Computed values

optB86b-vdW gives a silicon atom occupying a sulfur lattice site in platinum monosulfide (No. 131) (sublattice concentration 1/16) (remark: doubtful: the moment doesn't fit the electron count, so bands are partly filled on this k-mesh) a total magnetization of the cell of 0.716 μ_B and a maximum local spin moment of 0.052 μ_B.
rMS-RPBEl predicts that δ-Pd$_{2}$Al$_{3}$ (No. 164) has a density of states N(E) averaged over approximately E$_{F}$ ± 0.4 eV of 0.236 states/eV per atom.
PET-OMat-S (machine-learned potential) gives CuAl2-type Ta2Ni (I4/mcm) an arithmetic mean of the Voigt and Reuss shear moduli of 71.03 GPa, a modulus of elasticity (Hill average) of 190.9 GPa, a C11 of 300.5 GPa, a C12 of 168.4 GPa, a C13 of 142.7 GPa and a C33 of 325.2 GPa.
MS-B86bl predicts that a two-dimensional crystal of ordered ZrSe$_{1.5}$Te$_{0.5}$ has an E$_{vac}$ − E$_{VBM}$ of 5.09 eV.
r²SCAN gives an antimony atom occupying a germanium lattice site in Ge1 Nb1 Ni1 (No. 139) (sublattice concentration 1/10) a density of states N(E) averaged over approximately E$_{F}$ ± 0.4 eV of 0.619 states/eV per atom.
r²SCAN predicts that Ag1 Br2 Cs1 (No. 129) has a formation enthalpy of -1.36 eV/atom.
LDA predicts that Ir1 Si1 Sr1 (No. 198) has a density of states N(E) averaged over approximately E$_{F}$ ± 0.4 eV of 0.595 states/eV per atom.
PBEsol+D3(BJ) gives a neutral In vacancy (site 7 of 7) in In7AlAs5Sb3 (Pm) (32-atom cell, from the pure elements) (remark: doubtful: it includes the strain energy of another functional's geometry) a defect formation enthalpy ΔH$_{f}$ of 2.63 eV.